First-principles data

- Sc$_{6}$HfSe$_{8}$ (scandium hafnium selenide) in No. 212: r²SCAN net magnetic moment μ 0.00 μB/atom
- Ag$_{2}$Ge$_{5}$O$_{8}$ in No. 14: r²SCAN net magnetic moment μ 0.00 μB/atom
- hafnium(IV) nitride in No. 74: r²SCAN net magnetic moment μ 0.00 μB/atom
- NaSrSb (sodium strontium antimonide) in No. 189: r2SCAN+rVV10 net magnetic moment μ 0.00 μB/atom
- calcium orthotellurate in No. 163: r²SCAN net magnetic moment μ 0.00 μB/atom
- TaMo$_{2}$B$_{2}$ (tantalum molybdenum boride) in No. 127: LDA net magnetic moment μ 0.00 μB/atom
- NiCu12Ga3 in P63/mmc: r2SCAN-L net magnetic moment μ 0.00 μB/atom
- strontium digermanide in No. 186: r2SCAN+rVV10 net magnetic moment μ 0.00 μB/atom
- AlSbSeZn in No. 160: HSE06+D3 net magnetic moment μ 0.00 μB/atom
- Cu$_{2}$HgS$_{3}$SiTe in No. 8: HSE net magnetic moment μ 0.00 μB/atom
- TiWO$_{5}$ (titanium tungsten oxide) in No. 63: r2SCAN+U net magnetic moment μ 0.00 μB/atom
- MnTa$_{2}$F$_{12}$ (manganese tantalum fluoride) in No. 148: r2SCAN+U+rVV10 (remark: the magnetic order is undecided) net magnetic moment μ 0.33 μB/atom